Computed values

* the gas-phase ligand exchange Nb(CH3)3Cl2 + AlH3 → NbH(CH3)2Cl2 + AlH2(CH3): ωB97X-D3(BJ) length of the newly formed Nb–H bond in the first product 1.72 Å, Mayer bond order of the first product's new niobium–hydrogen bond 0.97, Hirshfeld charge of Nb in the first product 0.74 e, d(Al–C) of the new bond in the second product 1.95 Å, Mayer bond order of the second product's new aluminum–carbon bond 1.07, Hirshfeld charge on Al in the second product 0.52 e
* gas-phase ligand-exchange reaction NbCl5 + Si2H6 → NbHCl4 + SiH3SiH2Cl: ωB97X-D3(BJ) length of the newly formed Nb–H bond in the first product 1.70 Å, Mayer bond order of the first product's new niobium–hydrogen bond 0.95, Hirshfeld charge of Nb in the first product 0.70 e, d(Si–Cl) of the new bond in the second product 2.06 Å, Mayer bond order of the second product's new silicon–chlorine bond 1.11, Si Hirshfeld charge (reaction site, product 2) 0.25 e